Calculated properties

Crystal, Symmetry, Case, Functional, Result
In2Te2S, Imm2, electrons, HSE06+SOC, thermopower at 900 K for a doping level of 1e+18 cm⁻³ -500 uV/K; thermopower at 900 K for a doping level of 1e+19 cm⁻³ -318 uV/K; thermopower at 900 K for a doping level of 1e+20 cm⁻³ -201 uV/K
La₅P₄S, Immm, -, r²SCAN, Tc using a Morel–Anderson pseudopotential μ* of 0.10 0.00 K; Tc using a Morel–Anderson pseudopotential μ* of 0.16 0.00 K